Calculated properties

| Compound | Space group | System | Theory | Remark | Result |
|---|---|---|---|---|---|
| MnGaAl | No. 38 | - | DFT-PBEsol | - | atomic volume 15.4 Å^3/atom |
| Zr6Ga2Al | - | thin (10-10)-oriented layer, thickness t ≈ 13 Å (ordered-cell indices), Si substitution at the outermost Ga sites | DFT (LDA) | - | workfunction 3.84 eV |
| AuGa5Te8 | C2 | neutral Te interstitial, 56-atom cell | DFT-r2SCAN | - | largest host-atom relaxation distance 1.013 Å |
| Ni7Zn3 | No. 12 | (110) surface plane, 10.3 Å thick | optB88-vdW | - | average DOS within approximately ±0.2 eV of the Fermi level 1.069 states/eV per atom; spin polarisation near the Fermi level -47.27 %; maximum local spin moment 0.510 μ_B |
| SrLaCu2Sb2 | P-3m1 | - | DFT-HSE06 | - | calculated band gap Eg 0.00 eV |
| Sr2GeSe4 | No. 40 | bismuth incorporated on the selenium sublattice (3-fold site), 1 of 16 replaced | PBEsol+SOC | doubtful: the moment doesn't fit the electron count, so bands are partly filled on this k-mesh | total spin magnetic moment of the cell 0.639 μ_B; maximum local spin moment 0.192 μ_B; magnitude of the largest atomic orbital magnetic moment 0.045 μ_B |
| W2TiMoS8 | No. 25 | - | OFR2 | - | average DOS within approximately ±0.4 eV of the Fermi level 0.281 states/eV per atom |
| Y5Sn3 | No. 193 | antimony incorporated on the tin sublattice, 1 of 12 replaced | DFT-HSE06 | - | substitution energy -0.65 eV |
| Zn7S4Te3 | No. 160 | antimony incorporated on the tellurium sublattice (site 1 of 3), 1 of 9 replaced | optPBE-vdW | - | calculated HOMO-LUMO gap 0.000 eV |
| AgMnSe2 | P-3m1 | (10-10) surface, 13.0 Å film | DFT-r2SCAN | - | γ_surf 0.44 J m-2 |
| CuIr3In8 | No. 221 | - | DFT-HSE06 | doubtful | GH 34.19 GPa; VRH-averaged elastic modulus E 92.22 GPa; Voigt-Reuss-Hill Poisson ratio ν_VRH 0.349; longitudinal acoustic velocity (polycrystalline average) 3.814 km/s; polycrystalline shear wave velocity 1.838 km/s; Debye temperature ΘD from the average sound velocity 221.8 K |
| FeCuSbAsO6 | No. 146 | - | DFT-PBEsol | - | atomic volume 11.7 Å^3/atom |
| RhCo3Ni2 | No. 156 | (11-20) surface plane, 7.6 Å thick | DFT-r2SCAN | - | γ_surf 2.34 J m-2 |
| Ru3PtNi2 | Pmma | (100) surface, 5.6 Å film | DFT-PBEsol | - | average DOS within approximately ±0.2 eV of the Fermi level 1.598 states/eV per atom |
| Pd12AuIn3 | No. 123 | lead incorporated on the indium sublattice (site 2 of 2), 1 of 6 replaced | DFT-r2SCAN | - | average DOS within approximately ±0.4 eV of the Fermi level 0.742 states/eV per atom |
| Mg3Zn5S8 | P3m1 | As substituting for S (site 5 of 8), 1 in 24 | r2SCAN+D3(BJ) | - | total spin magnetic moment of the cell 1 μ_B; maximum local spin moment 0.424 μ_B |